wurtzite AlN, complex formed by a Zr substitutional on Al and a Be substitutional on Al, most stable geometry for each charge state | HSE06 (remark: not checked against measurements) | ε(0/-1) − E_VBM at ΔV/V = -1.5% (hydrostatic): 5.035 eV | ε(0/-1) − E_VBM at ΔV/V = +1.5% (hydrostatic): 4.962 eV | ε(0/-1) − E_VBM at -2% biaxial (001) strain: 5.278 eV | ε(0/-1) − E_VBM at +2% biaxial (001) strain: 4.723 eV | CTL (0/-1) from the valence band edge at -1% strain, [100] uniaxial loading, most favourable orientation: 5.027 eV | CTL (0/-1) from the valence band edge at +1% strain, [100] uniaxial loading, most favourable orientation: 4.933 eV